Calculated properties

Al$_{12}$Nb (Im$\bar{3}$), Ga atom occupying an Al lattice site, sublattice concentration 1/24 | GGA-PBEsol | electronic density of states near the Fermi level (within about 0.4 eV): 0.460 states/eV per atom